First-principles data

L10 FeNi (space group P4/mmm) | PBEsol | DOS near EF (about ±0.4 eV) 0.799 states/eV per atom | spin polarisation near the Fermi level -28.00 % | largest single-site spin moment (m_max) 2.529 μ_B | direction-averaged Drude plasma frequency 6.370 eV | intraband plasma frequency ωp (E ∥ ab) 6.489 eV | Drude plasma energy ħω_p along the c axis 6.124 eV [lab value: Fe0.5Ni0.5 (alloy, Fm-3m): ordered moment = 2.6 μB (for Fe, neutron diffraction and magnetometry)]
ordered W0.6Mo0.4N (space group Cm, monoclinic), neutral molybdenum vacancy (V_{Mo}) (site 1 of 2), 30-atom cell | r²SCAN | DOS near EF (about ±0.4 eV) 0.435 states/eV per atom
W3MoSi8 (space group Pmmm) | PBE | DOS near EF (about ±0.4 eV) 0.140 states/eV per atom
hexagonal close-packed Zn | vdW-DF-C09 | DOS near EF (about ±0.4 eV) 0.173 states/eV per atom
BeTiB (space group P-6m2, hexagonal), neutral titanium vacancy (V_{Ti}), 24-atom cell | PBEsol | DOS near EF (about ±0.4 eV) 0.482 states/eV per atom
TiNbSi4 (space group Amm2, orthorhombic) | PBE | DOS near EF (about ±0.4 eV) 0.401 states/eV per atom
LiIn2Ag (space group P4/mmm, tetragonal) | r²SCAN | DOS near EF (about ±0.4 eV) 0.317 states/eV per atom | E_mix (ref. LiAg3 and LiIn3, both Pm-3m) -19.28 meV/atom
LiAg (space group R-3m, rhombohedral), copper atom occupying a lithium lattice site (Cu_{Li}), 1 in 16 | PBE | DOS near EF (about ±0.4 eV) 0.333 states/eV per atom
Ti3MoCN3 (space group Amm2, orthorhombic), bismuth atom occupying a molybdenum lattice site (Bi_{Mo}), 1 in 4 | r²SCAN | DOS near EF (about ±0.4 eV) 0.320 states/eV per atom
CoSi2 (space group I4/mmm, tetragonal), nickel atom occupying a silicon lattice site (Ni_{Si}), under -0.8% of biaxial strain in the (001) plane, 1 in 16 | PBEsol | DOS near EF (about ±0.4 eV) 0.422 states/eV per atom
Nb5MoN6 (space group P-6m2, hexagonal) | PBE | DOS near EF (about ±0.4 eV) 0.283 states/eV per atom
NbS2, Cl substituting for S in a sheet, 1 in 24 | r²SCAN | DOS near EF (about ±0.4 eV) 0.393 states/eV per atom
AuCuSb (space group Pmm2, orthorhombic), neutral gold-on-copper antisite defect (Au_{Cu}) (12-fold site), 24-atom cell | PBEsol | DOS near EF (about ±0.4 eV) 0.343 states/eV per atom
LiAg3Se2 (space group C2/m, monoclinic) | PBE+D3 (remark: doubtful) | DOS near EF (about ±0.4 eV) 0.048 states/eV per atom
In4Al2N5P (space group Cm, monoclinic), germanium atom occupying an aluminum lattice site (Ge_{Al}) (site 2 of 2), 1 in 4 | PBEsol | DOS near EF (about ±0.4 eV) 0.098 states/eV per atom
InGaNSb (space group R3m), neutral Ga interstitial, 28-atom cell | PBE | DOS near EF (about ±0.4 eV) 0.278 states/eV per atom
α-MoGe2, tungsten atom occupying a molybdenum lattice site (W_{Mo}), 25% W | PBE | DOS near EF (about ±0.4 eV) 0.152 states/eV per atom
Au5Sn (space group R32) | PBE (remark: doubtful) | DOS near EF (about ±0.4 eV) 0.275 states/eV per atom
C15 ScNi2, tantalum atom occupying a scandium lattice site (Ta_{Sc}), 1 in 8 | PBEsol | DOS near EF (about ±0.4 eV) 0.823 states/eV per atom
MoAl5 (space group P-1, triclinic), germanium atom occupying an aluminum lattice site (Ge_{Al}) (next to 9 Al and 3 Mo), 1 in 30 | PBE | DOS near EF (about ±0.4 eV) 0.287 states/eV per atom
TaSi2 (space group P3212, trigonal), germanium atom occupying a silicon lattice site (Ge_{Si}), 1 in 18 | r²SCAN | DOS near EF (about ±0.4 eV) 0.286 states/eV per atom
L10 PdAu | LDA (remark: doubtful) | DOS near EF (about ±0.4 eV) 0.688 states/eV per atom
Sc4IrCuZn2 (space group R-3m), Zr substituting for Sc (next to 1 Cu, 3 Ir and 4 Zn), 1 in 16 | optB88-vdW (remark: doubtful: the average over energy may be far from the value at the Fermi level itself, and can even change the other way) | DOS near EF (about ±0.4 eV) 0.681 states/eV per atom
ordered HfSi0.5Ge0.5 (space group Pmmm, orthorhombic) | LDA (VWN) | DOS near EF (about ±0.4 eV) 0.472 states/eV per atom